Computed values

r2SCAN ΔSCF on r2SCAN+rVV10 geometries gives an N atom (in C8H20N2Si; bonded to 2 C and Si) of reacted SiH2(NEt2)2 (split into C8H20N2Si (on Ir) and 2 × H (on Ir)) on bare Ir(111) slab (surface concentration Γ = 0.63 nm⁻²) (remark: not checked against measurements; other products may be lower) a core-level N 1s binding-energy shift (relative to N bonded to 2 C and Si in gaseous SiH2(NEt2)2, after adding the adsorbate-free surface's work function) of 0.04 eV, an initial-state part of the N 1s shift (relative to N bonded to 2 C and Si in gaseous SiH2(NEt2)2, after adding the adsorbate-free surface's work function) of 2.18 eV and a final-state (screening) part of the N 1s shift (relative to N bonded to 2 C and Si in gaseous SiH2(NEt2)2, after adding the adsorbate-free surface's work function) of -2.14 eV.
RPBE//r2SCAN+rVV10 predicts that the etch step H2O2(g) → H2O (near the surface, with no covalent bond to it) + O (on the site's neighbour Ge and a further Ge), with the surface's Ge-Ge parted (the first reaction of H2O2 near the Si-Ge back bond of (*Ge)(*GeH)(*Si)SiH) on dimerized Si0.5Ge0.5(100)-(2×1) with all dimer atoms singly capped by hydrogen (near the site: one Ge that starts bonded to Si at 2.40, Ge at 2.43, Ge at 2.45 and Ge at 2.45 Å, 1.22 nm² cell) (remark: r2SCAN+rVV10 missed its lab check on barriers; a structure isn't fully relaxed; another bond may react more easily; one random arrangement of the alloy) has an Ea (reverse) of 2.08 eV.
HSE06 ΔSCF on r2SCAN+rVV10 geometries gives a surface Hf atom (bonded to 6 O, and to F of the adsorbate; 1.1 Å below the adsorbate-free surface's top heavy atom) beside reacted hexafluorobutadiene (turned into C4HF6 (with H from the slab, on Hf and O)) on surface-hydroxylated m-HfO2(001) (7.6 OH_br/nm²) (surface concentration Γ = 0.95 nm⁻²) (remark: its lab check passed, but had no case like this; its calibration, in a metal, may not carry over; other products may be lower; less sure for a transition metal in a compound) an EB(Hf 4f7/2) (adsorbate-free surface E_vac = 0, calibrated to one experimental line) of 21.21 eV.
r2SCAN+rVV10 gives B1 CaO with 2 substitutional Ba on the Ca sublattice per 16-formula-unit supercell (one quasi-random cell, stress-free, space group Fmmm) (remark: not checked against measurements) a normalized projection of the VBM onto O atoms of 0.92, a normalized projection of the VBM onto Ba atoms of 0.06, a Ca-projected weight of the conduction band edge of 0.81 and a Ba-projected weight of the conduction band edge of 0.15.
HSE06 hybrid DFT gives a Sr dopant on a Zr site in monoclinic zirconia (charge -1, spin 1/2, about C1 symmetry, nucleus: O with 1 O at 2.09 Å and 4 Zr at 2.20 to 2.44 Å, 2.09 Å from the atom with the most spin) (remark: this charge is never the stable one) an isotropic hyperfine parameter a for ¹⁷O of -79.4 MHz, an A_dip(¹⁷O) (A∥ = A_iso + 2A_dip) of -67.2 MHz, a ¹⁷O CQ of -6.41 MHz, an asymmetry parameter η of 0.04, a Voronoi atomic spin population ρ of 0.413 electrons and an atomic s spin population ρs (PAW sphere) of 0.012 electrons.
detailed balance with unit sticking on r2SCAN+rVV10//rev-vdW-DF2 gives the CH2CH2CH2CH2CH2CH2 ring adsorbed on Si/Ti-terminated Ti5Si3(0001) (remark: the same calculation in rev-vdW-DF2 missed its lab check on binding energies; run without spin, with rev-vdW-DF2's change with spin added; the program warned about an electronic state) a base-10 logarithm of the desorption rate constant in s⁻¹ at 200 °C of 8.1, a base-10 logarithm of the desorption rate constant in s⁻¹ at 300 °C of 9.3 and a base-10 logarithm of the desorption rate constant in s⁻¹ at 400 °C of 10.2.
PBEsol on HSE06 geometries gives the Mg-Si pair (Mg_In–Si_In) in bixbyite indium oxide (charge +1, spin 1/2, on the In site with 6 O at a mean 2.18 Å and the In site with 6 O at a mean 2.19 Å, about C1 symmetry, nucleus: Si with 4 O at 1.66 to 1.70 Å, part of the defect, 2.81 Å from the atom with the most spin) (remark: a lower, rearranged state exists) a Voronoi atomic spin population ρ of -0.004 electrons.
DFT (PBEsol) gives Sn randomly substituted for Ru in ruthenium (P63/mmc) (12.0 defects per 100 lattice sites) a typical nearest-neighbour Sn–Sn separation of 2.89 Å, a typical separation of Sn from its nearest Ru neighbour of 2.66 Å and a typical nearest-neighbour Ru–Ru separation of 2.59 Å.
ωB97M-V/SMD//B3LYP-D4 predicts that the fourth intermediate in the aqueous cleavage of the Si-O bond of SiF3-OAl(OH)3⁻ (a cluster model of a silicate of Al) by H3PO4 (3 further explicit waters, etchant at 1 mol/L, associative path; at this point: adduct) has a Wiberg bond order (WBO) of the silicon–oxygen bond to the leaving group of 0.41, a central Si atomic charge (IAO) of 1.95 e and an IAO atomic charge on the departing O atom of -0.86 e.
PBE0-D3(BJ)/SMD//B3LYP-D4 gives wet etching of the Si-O bond of SiF3-OAl(OH)3⁻ by H3PO4 (cluster model of a silicate of Al) (3 additional explicit water molecules, 1 M etchant, associative mechanism) (remark: this method missed its lab check; includes the metal's uptake of water; the metal may hold too few waters; forms with a further bridge, which can be much lower, were left out) a G(reactant complex) − G(separated reactants) at 25 °C of -18.6 kJ mol⁻¹, a ΔG_TS1 relative to the sum of the isolated reactants (Si–O bond making, T = 25 °C) of 13.7 kJ mol⁻¹, a ΔG of the first intermediate (adduct) vs. separated reactants at 25 °C of 4.9 kJ mol⁻¹, a G_rel of intermediate 2 (adduct, 25 °C, reference: reactants at infinite separation) of 13.8 kJ mol⁻¹, a ΔG(isolated reactants → TS3) at 25 °C with the Si-O bond forming in TS3 of 18.4 kJ mol⁻¹ and a Gibbs energy of the third reaction intermediate (adduct) minus the summed Gibbs energies of the individual reactants at 25 °C of -5.0 kJ mol⁻¹.
r2SCAN+rVV10 gives the band of the C-H stretch of CH bonded to two C and Ru (the higher in wavenumber of 2 such; one mode per cell) at the reacting site after the step Ru(chd)(CO)3 → Ru(chd)(CO)2* + CO (chd = 1,3-cyclohexadiene) on SiO2(101) (α-cristobalite, 4.9 single silanols/nm²) (A_cell = 1.6 nm²) (remark: such values missed their lab check in r2SCAN+rVV10; the product may have lower forms) a vibrational frequency in the harmonic approximation of 3175 1/cm, a fundamental frequency in the Morse oscillator model of 3047 1/cm and a harmonic band position after H → D exchange of 2351 1/cm.
G0W0@ωB97X-D3(BJ)//ωB97X-D3(BJ) gives gaseous RhCp(cod) (name: (1,5-cyclooctadiene)(cyclopentadienyl)rhodium) (remark: not checked against measurements) an EB of occupied level 7 (numbered from the HOMO, degenerate levels grouped) of 9.9 eV, an EB of occupied level 8 (numbered from the HOMO, degenerate levels grouped) of 10.0 eV, an EB of occupied level 9 (numbered from the HOMO, degenerate levels grouped) of 11.2 eV, an EB of occupied level 10 (numbered from the HOMO, degenerate levels grouped) of 12.1 eV, an EB of occupied level 11 (numbered from the HOMO, degenerate levels grouped) of 12.2 eV and an EB of occupied level 12 (numbered from the HOMO, degenerate levels grouped) of 12.5 eV.
transition-state theory on r2SCAN+rVV10 gives the reaction Ge-S + NH3 → Ge-NH2 + H-S of one molecule with one Ge-S bond in GeS2 in non-crystalline form (a single typical 2.21 Å bond between the attacked Ge (bound to 4 S) and the leaving S (bound to 2 Ge, bond angle 99°)) (remark: not checked against measurements; a learned potential made the glass; no tunnelling or back reaction) a log10 prefactor (s⁻¹, incl. ZPE term, 25 °C) of 15.3, a log10 rate coefficient (s⁻¹, molecule already at the bond, 400 °C) of 1.1, a log10 of the number of reactions per bond per second at 400 °C when equilibrated with the gas at 1 bar of -1.8, a log10 prefactor (s⁻¹, incl. ZPE term, 400 °C) of 13.8, a log10 rate coefficient (s⁻¹, molecule already at the bond, 900 °C) of 6.1 and a log10 of the number of reactions per bond per second at 900 °C when equilibrated with the gas at 1 bar of 1.5.
ωB97X-D3(BJ) predicts that the transition state of the gas-phase abstraction Cu(P(CH3)3)(acac) + NH2 → Cu(CH3C(O)CHC(CH2)O)(P(CH3)3) + NH3 (doublet path; acac: acetylacetonate) has a breaking C–H bond length of 1.28 Å, a C–H Mayer BO (bond being broken) of 0.59, a length of the developing nitrogen–hydrogen bond of 1.31 Å and a N–H Mayer bond order (forming bond) of 0.48.
PBEsol (partly with r2SCAN force constants) + T-matrix and Boltzmann transport predicts that Sr on Si's site in diamond cubic Si (Fd-3m) (charge +1, 1 unpaired electron, Sr relaxed off the site, no free-carrier scattering, 1e20 defects/cm³) (remark: the same calculation in r2SCAN missed its lab check on dopants that give free carriers; leaves out scattering by the defect's spin or reorientation; rough, as its spin state depends on the k-points; rough, as an atom is too loosely held to be harmonic; rough, as it relaxed to another structure than r2SCAN's; that move may be an artifact of one k-point; sensitive to a small gap between the defect's levels) has a lattice thermal conductivity (LTC) at T = 200 K of 33.6 W/(m K), a lattice thermal conductivity (LTC) at T = 400 K of 23.7 W/(m K) and a lattice thermal conductivity (LTC) at T = 600 K of 18.8 W/(m K).
transition-state theory on RPBE with PBEsol's prefactor gives a single In atom adsorbed at the B step edge (triangular microfacet) of Pd(111) (remark: the same calculation in r2SCAN+rVV10 missed its lab check on barriers; the slab's magnetism may be an artefact) a rate constant k(25 °C) per path for hops along the step's lower edge of 2.8e+07 s⁻¹, a rate constant k(100 °C) per path for hops along the step's lower edge of 2.6e+08 s⁻¹, a rate constant k(250 °C) per path for hops along the step's lower edge of 3.3e+09 s⁻¹ and a rate constant k(400 °C) per path for hops along the step's lower edge of 1.3e+10 s⁻¹.